Calculated properties

We ran LDA (VWN) on a nanosheet of γ-indium monoselenide (2 monolayers) and found that its electron effective mass m* is 0.14 m_0. When AlInO₃ [Cm] is calculated with GGA-PBEsol, the electron effective mass m* is 0.26 m_0. When CdZn₃TeSe₃ [R3m] is calculated with optB88-vdW, the electron effective mass m* is 0.07 m_0. We ran GLLB-SC on Ge₂Sn₃SiN₈ [Pm] and found that its electron effective mass m* is 0.23 m_0. When a nanosheet of ordered CdI₁.₅Cl₀.₅ [R3̄m] (2 monolayers) is calculated with r²SCAN+D3(BJ), the electron effective mass m* is 0.44 m_0. When Mg₂PCl [P6̄m2] is calculated with GLLB-SC, the electron effective mass m* is 0.37 m_0. We ran rev-vdW-DF2 on Si3H [P-3m1] (remark: doubtful: the k-points may have missed a band edge, or a crossing of bands) and found that its electron effective mass m* is 0.33 m_0. When CaMgRh4O8 [F-43m] is calculated with GGA-PBE, the electron effective mass m* is 1.15 m_0. When TiZrHfS₆ [R3] is calculated with rev-vdW-DF2, the electron effective mass m* is 0.65 m_0. When AlInS₃ [Cc] is calculated with PBE+D3(BJ), the electron effective mass m* is 0.31 m_0. When CdZn3SO3 [Pm] is calculated with PBE+U, the electron effective mass m* is 0.17 m_0. When PtHfS₂Se₂ [Pm] is calculated with DFT-LDA, the electron effective mass m* is 0.40 m_0. We ran GGA-PBE on GeSb2SeTe3 [R3m] (remark: doubtful: the gap is so narrow that the bands may be inverted) and found that its electron effective mass m* is 0.12 m_0. We ran DFT-LDA on W2Mo2SeSTe6 [Pm] and found that its electron effective mass m* is 0.54 m_0. When MnS2 [P-1] is calculated with GGA-PBE (remark: doubtful: the gap is so narrow that the bands may be inverted), the electron effective mass m* is 4.12 m_0. When β-vanadium pentoxide [P2₁/m] is calculated with r2SCAN meta-GGA (remark: doubtful), the electron effective mass m* is 1.10 m_0. When SnZn₂GeO₆ [Ima2] is calculated with GGA-PBE, the electron effective mass m* is 0.31 m_0. We ran GGA-PBEsol on MgCdSeS [Cm] and found that its electron effective mass m* is 0.15 m_0. When ordered AlSb₀.₈₇₅As₀.₁₂₅ [Fmm2] is calculated with GGA-PBEsol, the electron effective mass m* is 0.22 m_0. When a nanosheet of SnSb₂Te₄ [R3̄m] (2 monolayers) is calculated with TPSS, the electron effective mass m* is 0.10 m_0. When SnGeS2Se2 [C2] is calculated with GGA-PBEsol, the electron effective mass m* is 0.25 m_0. When Li2Al2SeS3 [Pm] is calculated with GGA-PBE, the electron effective mass m* is 0.26 m_0. When Mg₄Pb₂I₁₁Br [Pm] is calculated with PBEsol+D3(BJ) (remark: doubtful), the electron effective mass m* is 0.59 m_0. When HgZnMg₂STe₃ [Pmm2] is calculated with DFT-LDA, the electron effective mass m* is 0.11 m_0. When Nb₂SrLi₂O₇ [Cmcm] is calculated with GGA-PBEsol, the electron effective mass m* is 0.45 m_0. When a nanosheet of ordered In₀.₅Ga₀.₅S [R3m] (1 ML) is calculated with DFT-LDA, the electron effective mass m* is 0.21 m_0. When Sn₃ZrC₄ [P4̄3m] is calculated with GGA-PBE, the electron effective mass m* is 0.40 m_0. When a nanosheet of YCl₃ (yttrium chloride) [C2/m] (2 monolayers) is calculated with rSCAN (remark: doubtful), the electron effective mass m* is 1.42 m_0. When LuScTaNbO8 [P2] is calculated with GGA-PBE, the electron effective mass m* is 2.92 m_0. When B2PN [Cm] is calculated with GGA-PBE, the electron effective mass m* is 0.41 m_0. When a nanosheet of As₂Se₃ (arsenic triselenide) [C2/m] (1 ML) is calculated with PBE+D3(BJ), the electron effective mass m* is 0.12 m_0. We ran PBE+D3(BJ) on a nanosheet of MoSeTe [R3m] (3 monolayers) (remark: doubtful: the gap is so narrow that the bands may be inverted) and found that its electron effective mass m* is 0.65 m_0.